Hg₃N₂ (R3̄m) | r2SCAN+D4 | magnetic moment: 0.00 μ_B/atom
TlLuS₂ (P3̄m1) | HSE06 | calculated E_g^dir: 2.96 eV
La3Mg (P4/mmm) | PBE | K_0: 28 GPa
MgSn(BO3)2 (R-3) | HSE06 | Heyd–Scuseria–Ernzerhof (HSE06) bulk modulus B: 151 GPa | shear modulus calculated with the HSE06 hybrid functional: 89 GPa | modulus of elasticity (HSE06): 223 GPa
Ti₃V₂Sn₃ (P6₃/mcm) | r²SCAN | mean atomic volume: 18.2 A^3/atom
Ba2FeTaO6 (Fm-3m) | r²SCAN | mean atomic volume: 13.4 A^3/atom
AgFe₂O₄ (P1̄) | r²SCAN | E_f: -1.16 eV/atom
Li₂NiN (P6/mmm), double counting: fixed, kelvin: 600 | PBEsol+DMFT at 600 K with a fixed double counting | proportion of states on the magnetic ions at the poorer edge of the DMFT band gap, defined as 0 if the gap is absent or set by a broad band: 0.0 %